Computed values

## InAs (F-43m) at a substitutional Te doping level of 6.6×10²⁰ cm⁻³ (As-site dopant fraction x = 3.7%), periodic array of neutral dopants, at the undoped r2SCAN+rVV10 lattice, no spin-orbit coupling
LAK on r²SCAN geometries results
remark: the same calculation in HSE06 missed its lab check
calculated band gap change of the undoped host at the same electron concentration in a jellium background: -0.008 eV

## bare W(110), bis(ethylbenzene)molybdenum adsorbed on a full inhibitor layer of ethanol (bound by EtOH → C2H5O* + ½ H2; 6.7 per nm²), 1.48 nm² cell, gas at 10 Pa
transition-state theory on optB88-vdW//r²SCAN+rVV10 results
remark: not checked against measurements; with estimated vibrations
log10 of the equilibrium fractional coverage by the intact molecule at 250 °C, ignoring reactions: -6.3

## 180° domain wall on the (100) plane in tetragonal KNbO3, at -3% biaxial strain across the polar axis
r2SCAN results
remark: not checked against measurements
areal energy density of the domain wall: 54.4 mJ/m²
ΔP between the adjacent domains: 139.9 μC/cm2

## gas-phase dissociation Mo(vinyl)F5⁻ → MoF5 + C2H3⁻
ωB97M-V//ωB97X-D3(BJ) results
remark: not checked against measurements
ΔE of dissociation at 0 K: 4.39 eV